Relaxed structures from a DFT study of an O vacancy near the interface of Al2O3 on As-terminated GaAs(001)

They can include metastable forms and reference structures, such as a clean host or a free molecule. Learned potentials proposed many of the starting structures, and made any amorphous part.

A reaction's end (Al56As56Ga48H6O77, charge +2), relaxed in r2SCAN:
243
Lattice="11.3358 0 0 0 11.3358 0 -0.0883 -0.3394 31.3893" pbc="T T T"
As 10.112 4.018 0.228
As 3.574 3.536 0.291
As 1.12 6.557 0.314
As 7.483 7.331 0.349
As 0.84 0.41 0.393
H 11.27 5.264 0.419
As 10.291 10.034 0.578
As 4.811 10.161 0.747
As 6.517 0.587 0.934
Ga 8.466 5.416 1.579
Ga 11.257 2.483 1.736
Ga 2.688 5.29 1.724
Ga 5.317 2.671 1.761
Ga 0.007 8.074 1.835
Ga 5.846 8.206 1.913
Ga 2.728 11.03 1.909
Ga 8.533 10.938 2.098
As 7.023 3.959 3.029
As 4.202 6.766 3.088
As 1.333 3.88 3.237
As 9.829 6.726 3.212
As 4.095 1.172 3.316
As 9.882 1.184 3.309
As 1.414 9.496 3.271
As 7.11 9.553 3.485
Ga 5.623 5.359 4.53
Ga 8.387 2.606 4.621
Ga 11.252 5.31 4.627
Ga 11.32 10.997 4.648
Ga 2.721 2.556 4.746
Ga 2.838 8.096 4.657
Ga 5.582 11.059 4.696
Ga 8.521 8.093 4.784
As 4.231 3.972 6.034
As 1.38 6.707 6.037
As 1.354 1.069 6.103
As 7.034 1.138 6.051
As 9.832 3.941 6.07
As 7.011 6.699 6.077
As 4.194 9.58 6.064
As 9.934 9.583 6.089
Ga 8.469 11.021 7.449
Ga 5.616 2.548 7.473
Ga 11.251 2.496 7.481
Ga 2.799 5.342 7.485
Ga 8.433 5.33 7.52
Ga 0.006 8.149 7.485
Ga 5.624 8.177 7.475
Ga 2.787 10.993 7.511
As 4.229 1.098 8.873
As 9.867 1.071 8.892
As 1.374 3.902 8.865
As 7.034 3.909 8.919
As 9.893 6.749 8.88
As 4.211 6.766 8.886
As 1.397 9.553 8.911
As 7.068 9.591 8.857
Ga 2.795 2.51 10.3
Ga 8.451 2.482 10.318
Ga 11.288 5.313 10.304
Ga 5.624 5.366 10.308
Ga 2.816 8.165 10.348
Ga 8.477 8.174 10.292
Ga 5.677 11.039 10.282
Ga 11.284 10.968 10.296
As 1.391 1.042 11.659
As 4.224 3.941 11.697
As 9.855 3.898 11.71
As 1.389 6.704 11.712
As 7.082 6.746 11.706
As 4.295 9.604 11.674
As 9.871 9.568 11.728
As 7.083 1.073 11.76
Ga 11.262 2.422 13.058
Ga 5.676 2.578 13.116
Ga 11.274 8.106 13.111
Ga 5.718 8.221 13.107
Ga 2.874 11.028 13.07
Ga 2.8 5.316 13.17
Ga 8.437 5.308 13.175
Ga 8.493 10.981 13.211
As 1.359 3.768 14.448
As 1.451 9.545 14.364
As 4.237 1.195 14.465
As 4.282 6.835 14.482
As 9.927 1.063 14.594
As 9.873 6.694 14.565
As 7.066 9.577 14.649
As 7.018 3.935 14.66
Ga 11.21 5.087 15.878
Ga 2.827 8.232 15.904
Ga 0.159 10.978 15.866
Ga 5.604 11.137 15.895
Ga 2.796 2.506 16.015
Ga 5.462 5.364 16.031
Ga 8.508 2.499 16.052
Ga 8.543 8.172 16.085
As 1.884 6.138 16.975
As 10.59 9.082 17.035
As 3.758 10.153 17.232
As 1.887 0.579 17.403
As 3.665 4.399 17.431
As 7.019 1.057 17.453
As 10.088 3.659 17.47
As 7.003 6.779 17.518
H 5.978 2.139 17.726
H 1.418 6.415 18.386
Al 8.632 5.256 18.578
H 8.461 10.402 18.585
Al 10.395 9.763 19.261
H 6.46 9.71 19.515
O 8.75 10.452 19.519
O 9.658 6.166 19.679
Al 6.402 7.704 19.721
Al 4.382 10.134 19.652
O 5.277 0.354 20.14
O 8.183 4.292 20.097
O 11.029 8.283 20.082
Al 7.182 -0.04 20.213
O 2.698 2.042 20.235
O 2.641 10.373 20.201
O 2.269 7.511 20.268
Al 1.517 0.597 20.379
O 5.448 3.303 20.402
O 0.163 10.635 20.394
O 5.187 6.403 20.473
Al 1.332 9.088 20.464
O 8.162 1.512 20.555
Al 4.405 1.851 20.563
O 0.235 1.96 20.567
O 0.339 4.673 20.585
Al 3.989 7.714 20.709
Al 7.214 3.026 20.753
O 2.844 4.724 20.804
Al 1.553 5.95 20.776
O 7.78 7.916 20.831
Al 1.504 3.297 20.896
Al 9.86 4.772 20.879
Al 9.623 7.463 20.913
Al 4.608 4.805 21.1
Al 9.94 1.641 21.215
O 9.666 3.257 22.011
O 7.326 10.74 22.016
O 9.699 6.061 22.147
O 9.64 8.935 22.143
Al 7.88 9.049 22.221
O 1.133 9.098 22.23
O 1.769 0.621 22.26
O 4.348 1.738 22.339
Al 10.985 10.139 22.363
O 10.155 0.397 22.451
O 6.985 2.907 22.548
O 1.273 6.374 22.506
O 3.744 7.682 22.498
O 4.844 4.554 22.837
O 1.455 3.443 22.853
Al 3.401 0.391 23.002
O 4.187 10.258 23
Al 2.055 7.876 23.059
O 6.616 8.446 23.33
Al 4.866 8.772 23.342
Al 5.413 2.678 23.378
Al 8.545 3.056 23.36
Al 1.329 1.799 23.527
Al 7.495 0.21 23.648
Al 1.286 5.044 23.663
Al 9.518 5.926 23.866
O 8.616 1.524 24.16
O 11.186 10.339 24.191
O 6.005 0.896 24.299
O 8.47 4.493 24.345
Al 10.027 0.406 24.461
O 2.711 1.124 24.485
O 8.794 7.395 24.453
O 8.606 10.366 24.488
O -0.057 1.802 24.571
Al 4.567 5.053 24.573
O 11.074 5.333 24.62
O 2.729 5.594 24.571
O 2.009 8.437 24.724
O 4.968 3.324 24.933
Al 6.609 7.649 24.971
O 4.84 8.211 25.027
O 6.251 5.911 25.071
Al 9.089 8.877 25.351
Al 0.741 9.513 25.404
Al 7.483 4.85 25.817
Al 5.606 0.354 25.944
Al 3.407 9.015 25.872
O 4.227 10.593 25.958
Al 2.841 0.534 26.162
Al -0.032 1.968 26.335
O 7.558 8.481 26.312
O 10.692 8.763 26.316
Al 10.799 5.105 26.421
Al 2.697 6.037 26.351
O 1.898 10.321 26.406
O 10.278 0.518 26.49
O 4.098 5.016 26.484
O 8.966 5.569 26.618
Al 4.715 3.375 26.706
O 4.456 1.514 26.816
O 1.675 1.839 26.823
O 6.967 0.041 26.909
O 1.095 5.619 26.948
O 10.618 3.453 26.953
O 6.547 3.814 26.972
O 3.122 7.664 27.012
Al 7.71 8.361 28.04
Al 11.097 8.677 28.123
Al 10.305 0.316 28.258
O 3.736 3.125 28.429
Al 8.811 5.595 28.395
O 7.419 6.692 28.54
Al 6.917 0.106 28.622
Al 1.721 2.345 28.559
Al 4.431 1.368 28.717
Al 6.803 3.532 28.731
O 10.523 5.48 28.69
O 1.004 7.598 28.718
O 9.395 8.592 28.657
O 0.171 10.341 28.674
O 11.153 1.771 28.77
Al 2.931 7.681 28.797
Al 10.542 3.528 28.937
O 8.501 3.936 28.919
Al 1.021 5.72 28.863
O 5.119 -0.269 28.982
O 6.224 1.897 28.999
O 8.779 0.021 29.116
O 2.645 0.873 29.073
O 1.049 3.883 29.114
O 2.875 5.874 29.114
O 7.097 9.519 29.246
O 4.824 7.764 29.319
O 5.653 4.82 29.416
O 2.916 9.409 29.4
Al 3.883 4.462 29.634
Al 1.731 10.735 29.553
Al 4.735 9.528 29.743
Al 6.078 6.534 29.768
Al 8.79 9.743 29.965
H 6.798 0.408 30.864

A reaction's end (Al56As56Ga48H6O77, charge +2), relaxed in r2SCAN:
243
Lattice="11.3358 0 0 0 11.3358 0 -0.0883 -0.3394 31.3893" pbc="T T T"
As 10.114 4.01 0.212
As 3.594 3.539 0.27
As 1.137 6.556 0.296
As 7.497 7.333 0.336
As 0.847 0.398 0.389
H 11.28 5.262 0.398
As 10.295 10.021 0.562
As 4.819 10.152 0.737
As 6.524 0.577 0.935
Ga 8.477 5.405 1.566
Ga 11.26 2.468 1.72
Ga 2.691 5.278 1.712
Ga 5.326 2.665 1.756
Ga 0.018 8.061 1.823
Ga 5.853 8.194 1.901
Ga 2.736 11.015 1.905
Ga 8.543 10.92 2.093
As 7.036 3.945 3.023
As 4.213 6.745 3.077
As 1.342 3.858 3.221
As 9.841 6.711 3.201
As 4.106 1.157 3.31
As 9.894 1.166 3.3
As 1.424 9.478 3.267
As 7.118 9.533 3.478
Ga 5.632 5.337 4.524
Ga 8.397 2.58 4.616
Ga 11.262 5.285 4.615
Ga 2.849 8.07 4.649
Ga -0.008 10.976 4.644
Ga 2.727 2.534 4.739
Ga 5.591 11.036 4.693
Ga 8.529 8.071 4.776
As 4.24 3.946 6.029
As 1.393 6.675 6.031
As 1.365 1.044 6.101
As 7.047 1.11 6.05
As 9.846 3.913 6.066
As 7.023 6.672 6.071
As 4.206 9.55 6.061
As 9.938 9.561 6.085
Ga 5.625 2.515 7.467
Ga 11.262 2.464 7.482
Ga 2.81 5.307 7.487
Ga 8.444 5.296 7.513
Ga 0.012 8.118 7.469
Ga 5.635 8.142 7.474
Ga 2.797 10.961 7.505
Ga 8.476 10.989 7.461
As 9.88 1.043 8.906
As 4.24 1.063 8.872
As 1.387 3.865 8.875
As 7.044 3.875 8.915
As 4.224 6.729 8.894
As 9.901 6.72 8.872
As 1.398 9.518 8.902
As 7.07 9.553 8.87
Ga 2.811 2.459 10.306
Ga 8.459 2.454 10.326
Ga 5.641 5.318 10.314
Ga 11.296 5.284 10.294
Ga 2.811 8.126 10.336
Ga 8.486 8.128 10.295
Ga 11.299 10.926 10.301
Ga 5.672 10.994 10.293
As 1.408 0.993 11.677
As 4.237 3.894 11.708
As 9.858 3.894 11.718
As 1.397 6.663 11.72
As 7.094 6.7 11.723
As 9.877 9.525 11.736
As 4.254 9.572 11.684
As 7.093 1.028 11.76
Ga 11.277 2.402 13.023
Ga 5.692 2.516 13.12
Ga 11.271 8.056 13.113
Ga 5.687 8.171 13.071
Ga 2.858 10.97 13.139
Ga 2.808 5.264 13.173
Ga 8.452 5.281 13.228
Ga 8.504 10.938 13.22
As 1.424 9.445 14.446
As 4.27 1.135 14.502
As 1.377 3.711 14.451
As 4.302 6.765 14.486
As 9.969 1.044 14.558
As 9.926 6.668 14.633
As 7.026 9.514 14.601
As 7.05 3.845 14.674
Ga 11.242 4.997 15.909
Ga 2.863 8.133 15.927
Ga 0.188 10.959 15.892
Ga 5.654 11.075 15.938
Ga 2.827 2.447 16.019
Ga 5.493 5.26 16.008
Ga 8.56 2.41 16.08
Ga 8.468 8.109 16.053
As 1.934 6.03 17.001
As 9.772 9.854 17.072
As 3.742 10.098 17.236
As 3.713 4.316 17.443
As 1.912 0.537 17.451
As 7.106 0.956 17.519
As 10.137 3.569 17.507
As 7.04 6.632 17.471
H 6.051 2.058 17.741
H 1.464 6.282 18.416
Al 8.707 5.206 18.579
H 6.336 9.373 19.134
Al 10.089 9.874 19.384
Al 4.691 9.976 19.507
Al 6.421 7.584 19.624
O 9.733 6.128 19.673
O 10.854 8.354 20.006
O 5.382 0.279 20.098
O 8.202 4.337 20.13
O 2.741 2.03 20.24
O 2.173 7.539 20.224
O 8.568 10.228 20.17
O 0.193 10.669 20.215
Al 7.312 0.117 20.25
Al 1.486 0.647 20.387
O 5.474 3.28 20.39
O 5.138 6.394 20.387
Al 1.138 9.062 20.392
O 2.697 10.353 20.358
O 8.257 1.621 20.55
Al 4.463 1.787 20.533
O 0.261 1.997 20.602
O 0.36 4.659 20.61
Al 3.937 7.72 20.625
Al 7.238 3.082 20.779
O 2.85 4.734 20.79
Al 1.547 5.949 20.775
O 7.75 7.815 20.769
Al 1.552 3.311 20.924
Al 9.892 4.766 20.907
Al 9.562 7.427 20.909
Al 4.612 4.796 21.065
Al 9.982 1.671 21.27
H 3.029 10.249 21.286
Al 7.891 9.257 21.883
O 9.709 3.279 22.064
O 7.208 10.921 22.1
O 9.7 6.06 22.154
O 9.601 8.873 22.225
O 1.06 9.111 22.174
O 1.812 0.668 22.273
O 4.416 1.741 22.317
O 3.725 7.715 22.416
O 10.19 0.387 22.455
O 1.278 6.401 22.497
Al 10.898 10.085 22.476
O 7.012 2.95 22.561
O 4.852 4.571 22.807
O 4.035 10.255 22.831
O 1.477 3.472 22.875
Al 2.052 7.922 23.015
Al 3.445 0.475 23.064
O 6.654 8.561 23.159
Al 4.898 8.833 23.204
Al 5.43 2.734 23.365
Al 8.563 3.084 23.394
Al 1.326 1.825 23.546
Al 7.483 0.237 23.729
Al 1.288 5.084 23.673
Al 9.501 5.957 23.872
O 8.627 1.554 24.187
O 11.187 10.353 24.239
O 5.976 0.929 24.336
O 8.471 4.526 24.361
Al 10.022 0.428 24.546
O 2.725 1.186 24.512
O 8.715 7.398 24.471
O -0.052 1.82 24.597
Al 4.583 5.1 24.556
O 11.072 5.389 24.623
O 2.741 5.636 24.561
O 8.638 10.431 24.561
O 2.03 8.497 24.677
Al 6.697 7.704 24.804
O 4.966 3.365 24.918
O 4.886 8.284 24.895
O 6.251 5.969 25.014
Al 9.085 8.899 25.345
Al 0.762 9.523 25.432
Al 7.472 4.922 25.815
Al 3.466 9.021 25.798
O 4.224 10.625 25.915
Al 5.599 0.387 25.976
Al 2.836 0.565 26.186
Al 2.709 6.059 26.347
O 7.534 8.535 26.272
O 10.7 8.755 26.308
Al -0.028 2.008 26.366
Al 10.799 5.152 26.431
O 1.897 10.362 26.418
O 10.277 0.556 26.512
O 4.114 5.051 26.472
O 8.968 5.62 26.617
Al 4.719 3.408 26.695
O 4.45 1.542 26.828
O 1.68 1.881 26.833
O 6.969 0.081 26.924
O 1.107 5.649 26.939
O 10.616 3.497 26.955
O 6.547 3.862 26.96
O 3.156 7.698 26.964
Al 7.686 8.402 27.996
Al 11.089 8.699 28.121
Al 10.305 0.345 28.28
O 3.732 3.164 28.423
Al 8.816 5.648 28.393
O 7.413 6.734 28.516
Al 6.92 0.149 28.637
Al 1.732 2.386 28.568
O 9.38 8.62 28.631
Al 4.433 1.414 28.736
Al 6.809 3.578 28.721
O 10.531 5.527 28.678
O 1.021 7.635 28.693
O 0.168 10.364 28.671
O 11.156 1.808 28.762
Al 2.95 7.721 28.76
Al 10.542 3.569 28.942
O 8.504 3.989 28.913
Al 1.032 5.759 28.864
O 5.123 -0.224 28.991
O 6.229 1.944 28.998
O 8.777 0.042 29.132
O 2.646 0.905 29.072
O 1.051 3.922 29.114
O 2.889 5.912 29.083
O 7.082 9.544 29.23
O 4.832 7.796 29.293
O 5.656 4.858 29.403
O 2.932 9.443 29.373
Al 1.738 10.757 29.54
Al 3.89 4.501 29.627
Al 4.752 9.557 29.729
Al 6.085 6.57 29.75
Al 8.774 9.748 29.958
H 6.811 0.399 30.865

A reaction's end (Al56As56Ga48H6O77, charge +2), relaxed in r2SCAN:
243
Lattice="11.3358 0 0 0 11.3358 0 -0.0883 -0.3394 31.3893" pbc="T T T"
As 10.124 4.01 0.221
As 3.609 3.543 0.28
As 1.137 6.551 0.299
As 7.505 7.328 0.346
As 0.854 0.395 0.398
H 11.287 5.262 0.418
As 10.303 10.02 0.574
As 4.824 10.149 0.748
As 6.528 0.576 0.943
Ga 8.475 5.403 1.573
Ga 11.265 2.467 1.73
Ga 2.698 5.279 1.717
Ga 5.33 2.662 1.767
Ga 0.018 8.061 1.827
Ga 5.857 8.191 1.907
Ga 2.738 11.013 1.916
Ga 8.541 10.921 2.097
As 7.035 3.946 3.033
As 4.21 6.75 3.083
As 1.341 3.864 3.227
As 9.839 6.712 3.207
As 4.104 1.159 3.317
As 9.89 1.168 3.304
As 1.42 9.477 3.274
As 7.116 9.535 3.484
Ga 5.626 5.34 4.529
Ga 8.392 2.582 4.623
Ga 11.258 5.289 4.622
Ga 11.32 10.978 4.647
Ga 2.722 2.538 4.744
Ga 2.843 8.073 4.657
Ga 5.586 11.038 4.698
Ga 8.524 8.074 4.781
As 4.229 3.955 6.034
As 1.382 6.684 6.038
As 1.353 1.052 6.102
As 7.035 1.117 6.056
As 9.836 3.92 6.071
As 7.011 6.68 6.074
As 4.193 9.56 6.066
As 9.926 9.569 6.09
Ga 5.61 2.523 7.471
Ga 11.249 2.47 7.486
Ga 2.797 5.317 7.493
Ga 8.429 5.303 7.516
Ga -0.002 8.128 7.474
Ga 5.619 8.15 7.475
Ga 2.78 10.971 7.508
Ga 8.461 10.997 7.466
As 4.216 1.079 8.874
As 9.86 1.055 8.909
As 1.367 3.877 8.877
As 7.021 3.89 8.918
As 4.205 6.745 8.898
As 9.882 6.733 8.873
As 1.378 9.534 8.906
As 7.047 9.564 8.871
Ga 2.788 2.478 10.311
Ga 8.437 2.47 10.324
Ga 5.618 5.336 10.319
Ga 11.276 5.299 10.295
Ga 2.79 8.143 10.34
Ga 8.458 8.136 10.294
Ga 11.272 10.935 10.307
Ga 5.643 11.005 10.29
As 1.373 1.016 11.676
As 7.062 1.043 11.745
As 4.207 3.922 11.714
As 9.825 3.924 11.716
As 1.374 6.681 11.72
As 7.07 6.715 11.734
As 9.842 9.53 11.737
As 4.228 9.588 11.691
Ga 11.235 2.43 13.015
Ga 5.672 2.54 13.103
Ga 11.229 8.051 13.113
Ga 5.661 8.186 13.08
Ga 2.817 10.991 13.133
Ga 2.784 5.299 13.188
Ga 8.425 5.3 13.249
Ga 8.454 10.946 13.205
As 1.319 3.754 14.443
As 1.363 9.462 14.42
As 9.905 1.068 14.526
As 4.236 1.176 14.469
As 4.29 6.79 14.512
As 6.996 9.53 14.614
As 7.017 3.857 14.683
As 9.885 6.688 14.674
Ga 0.128 11.003 15.841
Ga 2.816 8.179 15.902
Ga 5.597 11.102 15.905
Ga 2.783 2.495 15.973
Ga 11.208 5.01 15.957
Ga 5.504 5.292 16.049
Ga 8.496 2.389 16.084
Ga 8.475 8.184 16.104
As 1.904 6.068 16.994
As 9.723 9.971 17.115
As 3.637 10.204 17.136
As 1.81 0.63 17.351
As 3.677 4.34 17.43
As 7.019 0.957 17.526
As 7.071 6.668 17.512
As 10.137 3.455 17.551
H 5.969 2.066 17.738
H 1.452 6.34 18.406
Al 8.733 5.136 18.498
Al 9.953 9.808 19.439
Al 4.09 10.096 19.517
O 9.67 5.962 19.769
Al 6.848 6.422 19.948
O 10.838 8.28 19.925
O 7.542 4.693 20.041
O 5.237 0.188 20.079
O 8.304 10.079 20.079
O 2.393 10.35 20.101
Al 7.216 0.136 20.246
O 2.211 7.475 20.217
O 2.684 1.925 20.253
Al 1.397 0.553 20.413
O 5.373 3.175 20.422
Al 1.137 9.025 20.363
O 11.266 10.651 20.431
O 8.189 1.685 20.459
O 5.146 6.241 20.483
Al 4.024 7.707 20.507
Al 4.391 1.702 20.574
O 0.225 1.983 20.604
O 0.475 4.641 20.586
Al 7.14 3.138 20.758
O 2.88 4.615 20.806
Al 1.677 5.902 20.817
H 5.842 9.153 20.842
Al 1.58 3.236 20.925
O 7.802 7.571 20.892
Al 10.136 4.802 21.017
Al 9.626 7.406 20.978
Al 9.928 1.668 21.212
Al 4.583 4.669 21.159
H 6.006 9.715 21.339
Al 7.826 9.212 21.814
O 9.579 3.338 21.912
O 9.579 8.938 22.122
O 1.022 9.039 22.14
O 7.284 10.991 22.111
O 9.915 6.08 22.23
O 1.732 0.595 22.288
O 3.811 7.721 22.332
O 4.367 1.654 22.355
Al 10.909 10.163 22.356
O 10.113 0.466 22.483
O 6.976 2.922 22.549
O 1.407 6.352 22.522
O 1.476 3.442 22.878
O 4.855 4.5 22.869
Al 2.127 7.943 22.943
Al 3.37 0.353 23.031
O 4.121 10.209 23.013
O 6.708 8.545 23.213
Al 4.942 8.761 23.251
Al 5.425 2.588 23.435
Al 8.529 3.095 23.359
Al 1.338 1.797 23.56
Al 7.531 0.254 23.75
Al 1.364 5.057 23.717
Al 9.595 5.957 23.941
O 8.639 1.607 24.216
O 11.211 10.373 24.162
O 8.524 4.532 24.328
O 6.021 0.939 24.366
Al 10.045 0.447 24.518
O 2.724 1.123 24.503
O 8.794 7.406 24.466
O -0.038 1.838 24.601
Al 4.637 5.049 24.598
O 2.808 5.57 24.613
O 2.083 8.485 24.624
O 8.672 10.46 24.585
O 11.149 5.362 24.674
Al 6.746 7.668 24.834
O 4.921 8.194 24.93
O 4.986 3.312 24.961
O 6.315 5.924 25.019
Al 9.127 8.917 25.333
Al 0.795 9.522 25.345
Al 7.527 4.875 25.813
Al 3.494 8.991 25.782
Al 5.625 0.355 25.995
O 4.261 10.584 25.965
Al 2.862 0.527 26.184
O 7.587 8.518 26.271
O 10.75 8.765 26.269
Al 0.009 1.993 26.367
Al 2.78 6.025 26.382
O 1.91 10.333 26.38
O 10.316 0.548 26.513
O 4.199 5.037 26.522
Al 10.864 5.133 26.488
O 9.01 5.589 26.605
Al 4.763 3.376 26.731
O 4.477 1.509 26.848
O 1.715 1.855 26.844
O 7.002 0.057 26.935
O 10.657 3.472 26.981
O 6.606 3.824 26.968
O 1.182 5.608 26.972
O 3.178 7.683 26.966
Al 7.739 8.396 27.995
Al 11.147 8.703 28.08
Al 10.345 0.338 28.277
O 3.771 3.144 28.442
Al 8.851 5.632 28.381
O 7.46 6.728 28.519
Al 6.959 0.127 28.647
Al 1.762 2.367 28.583
O 10.574 5.517 28.637
O 9.438 8.619 28.609
Al 4.464 1.388 28.748
Al 6.854 3.558 28.732
O 1.054 7.624 28.686
O 0.209 10.358 28.67
O 11.197 1.79 28.789
Al 2.977 7.715 28.758
O 8.547 3.979 28.923
Al 1.077 5.747 28.881
O 5.162 -0.243 29.011
O 6.263 1.927 29.009
Al 10.579 3.547 28.952
O 8.82 0.042 29.134
O 2.679 0.89 29.096
O 1.084 3.908 29.138
O 2.931 5.906 29.105
O 7.143 9.534 29.232
O 4.866 7.793 29.291
O 5.699 4.845 29.405
O 2.953 9.431 29.384
Al 3.932 4.49 29.637
Al 1.762 10.748 29.559
Al 6.12 6.564 29.744
Al 4.765 9.545 29.742
Al 8.834 9.744 29.941
H 6.819 0.399 30.875

A reaction's end (Al56As56Ga48H6O77, charge +2), relaxed in r2SCAN:
243
Lattice="11.3358 0 0 0 11.3358 0 -0.0883 -0.3394 31.3893" pbc="T T T"
As 10.158 4.008 0.226
As 3.61 3.522 0.287
As 1.187 6.561 0.3
As 7.521 7.328 0.328
As 0.878 0.406 0.388
H 11.321 5.247 0.392
As 10.341 10.024 0.586
As 4.854 10.161 0.743
As 6.563 0.585 0.918
Ga 8.527 5.427 1.567
Ga 11.313 2.495 1.733
Ga 5.374 2.683 1.742
Ga 2.744 5.299 1.706
Ga 0.08 8.085 1.819
Ga 5.903 8.221 1.907
Ga 2.78 11.048 1.902
Ga 8.587 10.953 2.087
As 7.077 3.979 3.011
As 4.259 6.78 3.066
As 1.39 3.9 3.225
As 9.892 6.748 3.19
As 4.154 1.195 3.3
As 9.938 1.2 3.295
As 1.477 9.514 3.262
As 7.168 9.574 3.474
Ga 5.688 5.387 4.51
Ga 8.453 2.638 4.6
Ga 11.318 5.344 4.607
Ga 2.913 8.124 4.638
Ga 0.054 11.025 4.631
Ga 2.79 2.59 4.729
Ga 5.647 11.093 4.679
Ga 8.594 8.124 4.761
As 7.09 1.187 6.029
As 4.288 4.021 6.014
As 9.888 3.989 6.048
As 7.069 6.745 6.048
As 1.439 6.756 6.014
As 4.252 9.627 6.043
As 1.412 1.117 6.083
As 9.991 9.629 6.068
Ga 5.686 2.606 7.449
Ga 5.697 8.233 7.448
Ga 8.537 11.08 7.422
Ga -0.016 2.555 7.454
Ga 2.868 5.4 7.461
Ga 8.502 5.386 7.494
Ga 0.079 8.207 7.46
Ga 2.855 11.052 7.486
As 4.278 1.184 8.845
As 1.423 3.985 8.837
As 9.944 6.828 8.847
As 7.116 9.676 8.826
As 9.919 1.151 8.863
As 7.085 3.99 8.893
As 4.264 6.848 8.856
As 1.449 9.633 8.885
Ga 5.739 11.134 10.249
Ga 2.857 2.6 10.267
Ga 8.52 2.571 10.287
Ga 0.021 5.4 10.273
Ga 5.691 5.456 10.277
Ga 2.886 8.256 10.316
Ga 8.541 8.264 10.252
Ga 0.011 11.058 10.264
As 1.432 1.161 11.623
As 4.334 9.733 11.64
As 7.123 1.198 11.727
As 9.9 4.011 11.68
As 4.259 4.067 11.664
As 1.438 6.818 11.673
As 7.129 6.866 11.668
As 9.91 9.679 11.687
Ga -0.011 2.54 13.027
Ga 2.924 11.158 13.037
Ga 5.734 2.722 13.081
Ga 2.854 5.44 13.144
Ga 8.5 5.436 13.135
Ga -0.002 8.224 13.057
Ga 5.783 8.361 13.056
Ga 8.545 11.099 13.166
As 1.46 9.702 14.315
As 4.28 1.355 14.42
As 1.395 3.911 14.427
As 4.324 7.009 14.424
As 9.948 1.208 14.546
As 9.941 6.825 14.516
As 7.062 4.103 14.627
As 7.115 9.716 14.608
Ga 5.684 -0.02 15.843
Ga 2.863 8.408 15.825
Ga 0.201 11.146 15.823
Ga 11.24 5.212 15.858
Ga 2.839 2.643 15.982
Ga 8.533 2.625 16.011
Ga 5.542 5.591 15.983
Ga 8.629 8.291 16.015
As 1.924 6.318 16.891
As 10.548 9.35 17.055
As 3.783 10.353 17.114
As 1.917 0.736 17.371
As 7.053 1.226 17.438
As 10.089 3.787 17.443
As 3.724 4.607 17.356
As 7.119 6.989 17.528
H 5.993 2.319 17.601
H 1.492 6.619 18.296
Al 8.597 5.309 18.619
H 3.89 8.445 19.065
H 4.784 5.834 19.215
Al 10.049 9.839 19.288
Al 6.977 8.663 19.444
Al 4.376 10.156 19.5
O 8.262 10.106 19.615
O 9.658 6.115 19.754
O 10.794 8.353 20.025
O 5.304 0.368 20.131
O 8.115 4.271 20.124
O 2.58 10.292 20.149
O 4.803 6.137 20.159
Al 7.154 0.005 20.344
O 2.663 1.958 20.312
O 2.012 7.404 20.253
Al 1.456 0.532 20.388
Al 3.794 7.598 20.416
Al 1.135 9.054 20.351
O 0.021 10.654 20.35
O 5.373 3.27 20.513
O 8.15 1.496 20.599
Al 4.371 1.796 20.632
O 0.188 1.911 20.605
O 0.237 4.574 20.665
Al 7.158 3.015 20.826
O 2.707 4.592 20.845
Al 1.432 5.841 20.843
Al 9.778 4.728 20.935
O 7.792 7.892 20.851
Al 1.432 3.215 20.961
Al 9.576 7.426 20.97
Al 4.442 4.699 21.209
Al 9.914 1.611 21.281
O 9.586 3.213 22.064
O 1.052 9.065 22.14
O 7.308 10.742 22.128
O 9.659 6.02 22.203
O 3.736 7.744 22.206
Al 7.867 9.028 22.227
O 1.696 0.543 22.288
O 9.62 8.888 22.261
O 4.335 1.61 22.411
Al 10.942 10.117 22.399
O 10.1 0.367 22.511
O 6.918 2.8 22.636
O 1.274 6.322 22.557
O 4.796 4.947 22.846
O 1.42 3.374 22.915
Al 2.057 7.881 22.925
Al 3.313 0.264 23.008
O 4.153 10.17 23.08
Al 4.872 8.664 23.236
O 6.629 8.407 23.332
Al 8.502 2.984 23.433
Al 1.308 1.731 23.586
Al 5.487 2.256 23.563
Al 1.278 4.995 23.724
Al 7.561 0.107 23.762
Al 9.492 5.859 23.916
O 11.225 10.328 24.205
O 8.607 1.469 24.265
O 6.035 0.74 24.411
O 8.457 4.426 24.395
O 2.695 1.013 24.51
O 8.732 7.307 24.513
Al 10.046 0.354 24.571
O -0.064 1.757 24.642
Al 4.579 5.034 24.577
O 2.701 5.505 24.639
O 2.032 8.401 24.616
O 8.657 10.305 24.593
O 11.053 5.281 24.657
O 4.945 3.263 24.861
O 4.8 8.059 24.914
Al 6.621 7.567 24.952
O 6.267 5.848 25.146
Al 9.078 8.782 25.403
Al 0.757 9.422 25.372
Al 3.419 8.893 25.797
Al 7.492 4.796 25.87
O 4.24 10.457 26.021
Al 5.614 0.194 26.061
Al 2.837 0.421 26.188
O 7.516 8.433 26.33
O 10.709 8.677 26.301
Al -0.019 1.907 26.412
Al 2.704 5.927 26.399
O 1.894 10.217 26.398
O 10.284 0.455 26.539
O 4.125 4.924 26.497
Al 10.799 5.042 26.452
Al 4.73 3.283 26.67
O 8.981 5.51 26.663
O 4.474 1.422 26.815
O 1.699 1.755 26.85
O 7.014 -0.052 26.97
O 10.623 3.397 27
O 6.55 3.703 26.963
O 1.09 5.543 26.982
O 3.123 7.585 26.98
Al 7.703 8.312 28.054
Al 11.113 8.624 28.115
Al 10.318 0.25 28.308
O 3.744 3.049 28.424
Al 8.826 5.543 28.441
Al 1.766 2.291 28.579
O 7.431 6.64 28.552
O 9.405 8.543 28.646
Al 6.945 0.041 28.685
Al 4.449 1.306 28.736
Al 6.805 3.47 28.734
O 10.535 5.421 28.748
O 1.019 7.546 28.708
O 0.191 10.279 28.688
O 11.179 1.712 28.779
Al 2.941 7.632 28.772
O 8.493 3.886 28.941
Al 1.031 5.668 28.889
O 6.232 1.836 29.018
Al 10.57 3.474 28.977
O 5.137 11.004 28.983
O 2.673 0.808 29.092
O 1.079 3.823 29.138
O 2.894 5.818 29.069
O 8.8 -0.046 29.172
O 4.835 7.708 29.311
O 7.108 9.459 29.279
O 5.664 4.77 29.404
O 2.931 9.349 29.402
Al 3.896 4.41 29.607
Al 1.75 10.674 29.569
Al 4.748 9.468 29.747
Al 6.088 6.481 29.771
Al 8.806 9.655 29.998
H 6.848 0.398 30.848
